An O atom (bonded to 2 In and 2 Zn at 2.01 to 2.57 Å) in low-density non-crystalline InGaZnO4 (mass density 4.75 g/cm³) (non-defective cell, melt-quench realization 7) was studied in HSE06 on r2SCAN geometries (remark: such values missed their lab check; a learned potential made the glass), where its oxygen-17 quadrupolar coupling C_Q equals -3.27 MHz.